{"formula": "Ca5MgS6", "sg": "No. 12", "xc": "HSE12s", "calculated band-gap energy [eV]": 3.61}
{"formula": "DyFe4Si2", "sg": "No. 136", "case": "(100)-oriented surface, 3.5 Å thick", "xc": "PBEsol", "total magnetic moment per atom [μB/atom]": 1.58}
{"formula": "Sc3SnO", "sg": "No. 221", "case": "substitutional H impurity at the O site, 1-in-8 replacement", "xc": "LDA", "ΔE_sub [eV]": 5.12}
{"formula": "ScTe", "sg": "P4/nmm", "xc": "r²SCAN+SOC", "remark": "doubtful: it includes the strain energy of another functional's geometry", "formation energy from the elements [eV per atom]": -1.29}
{"formula": "Pd2InGa", "sg": "No. 123", "xc": "PBEsol", "single-crystal elastic constant C13 [GPa]": 123.0, "single-crystal elastic constant C33 [GPa]": 180.1, "single-crystal elastic constant C44 [GPa]": 47.85, "polycrystalline Poisson's ratio ν (Hill average)": 0.382, "longitudinal acoustic velocity (polycrystalline average) [km s⁻¹]": 4.288, "isotropic aggregate VS [km s⁻¹]": 1.877}
{"formula": "Ir2MgAl", "sg": "No. 123", "xc": "r²SCAN", "atomic volume [A^3/atom]": 14.0}
{"formula": "Co4PtNi3", "sg": "No. 51", "case": "neutral Co vacancy (site 2 of 2), relative to the pure elements, supercell of 32 atoms", "xc": "r²SCAN+rVV10", "remark": "doubtful: it includes the strain energy of another functional's geometry", "energy of formation [eV]": 1.70}
{"formula": "Li2PdSb", "sg": "No. 216", "case": "neutral Li antisite on the Sb site, periodic cell with 32 atoms", "xc": "r²SCAN", "electronic density of states near the Fermi level (within about 0.4 eV) [states/eV per atom]": 0.301}
{"formula": "Rb2Pt3Se4", "sg": "No. 69", "case": "substitutional Ba impurity at the Rb site, 1-in-8 replacement", "xc": "HSE06", "ΔE_sub [eV]": 0.02}
{"formula": "Ni3InSnSe2", "sg": "No. 166", "case": "neutral Se self-interstitial, periodic cell with 28 atoms", "xc": "r²SCAN-L", "electronic density of states near the Fermi level (within about 0.4 eV) [states/eV per atom]": 0.453}
{"formula": "gamma-InSe", "sg": "No. 160", "case": "substitutional Au impurity at the In site (site 2 of 2), Au doping level: 7.14%", "xc": "r²SCAN+rVV10", "lattice constant a [Å]": 4.051, "lattice parameter c [Å]": 24.77, "⟨dNN⟩ (dopant site, 4-fold coordination) [Å]": 2.576, "relative change in volume per atom [%]": -0.345}
{"formula": "Hf4Co7Ge6", "sg": "Im-3m", "case": "Sc substituting for Hf, 1 in 8", "xc": "r²SCAN", "electronic density of states near the Fermi level (within about 0.4 eV) [states/eV per atom]": 0.438}
{"formula": "CdZnSe2", "sg": "No. 5", "case": "substitutional Bi impurity at the Se site (next to 1 Cd and 3 Zn), 1-in-18 replacement", "xc": "PBEsol", "remark": "doubtful", "total magnetization of the cell [Bohr magnetons]": 0.289, "highest spin moment of any atom [Bohr magnetons]": 0.055}
{"formula": "HfRh6Al5", "sg": "No. 12", "case": "neutral Hf antisite on the Al site (site 2 of 3), periodic cell with 36 atoms", "xc": "r²SCAN", "electronic density of states near the Fermi level (within about 0.4 eV) [states/eV per atom]": 0.413}
{"formula": "NiCu3", "sg": "No. 123", "case": "neutral Ni antisite on the Cu site (next to 12 Cu), Ni-rich environment, 32 atoms per supercell", "xc": "r²SCAN", "energy of formation [eV]": 0.21}
{"formula": "InGa6As4Sb3", "sg": "No. 1", "case": "neutral As vacancy (site 1 of 4), relative to the pure elements, supercell of 28 atoms", "xc": "SCAN", "remark": "doubtful: it includes the strain energy of another functional's geometry", "energy of formation [eV]": 3.07}